In experiments on Li3Bi (Fm-3m), the formation enthalpy is -232.3 kJ/mol. Within DFT-PBEsol, Li$_3$Bi [P6$_3$/mmc] is found to have a heat of formation of -0.54 eV per atom.

Within SCAN, ordered Mg$_{0.25}$Cd$_{0.75}$S [Amm2] (remark: doubtful: it includes the strain energy of another functional's geometry) is found to have a heat of formation of -1.02 eV per atom.

B4Sb2AsP [P-42m] was studied in DFT-PBE, where its heat of formation equals 0.18 eV per atom.

CsRbVF6 [Cmcm] was studied in PBE+U, where its heat of formation equals -3.18 eV per atom.

ordered Ge$_{0.5}$Si$_{0.5}$O$_2$ [Cmmm] was studied in SevenNet-0 (machine-learned potential), where its heat of formation equals -2.13 eV per atom.

ZnGe$_2$HfO$_5$ [P3m1] was studied in DFT (LDA) (remark: doubtful: it includes the strain energy of another functional's geometry), where its heat of formation equals -1.92 eV per atom.

Within WC, TaNb$_3$As$_2$Sb$_2$ [Pmm2] (remark: doubtful: it includes the strain energy of another functional's geometry) is found to have a heat of formation of -0.38 eV per atom.

Within MACE-MPA-0 (machine-learned potential), LuPdZnAl [F$\bar{4}$3m] is found to have a heat of formation of -0.63 eV per atom.

Within DFT-r2SCAN, LiBiHf$_2$O$_6$ [Fm$\bar{3}$m] is found to have a heat of formation of -2.73 eV per atom.

Within SevenNet-0 (machine-learned potential), an ultrathin sheet of ordered ZrS$_{0.5}$Se$_{1.5}$ is found to have a heat of formation of -1.37 eV per atom.

Within DFT-r2SCAN, Pt$_3$Au [Pm$\bar{3}$m] is found to have a heat of formation of 0.05 eV per atom.

Cu3Br2I [I4/mmm] was studied in DFT-PBE (remark: doubtful: it includes the strain energy of another functional's geometry), where its heat of formation equals -0.04 eV per atom.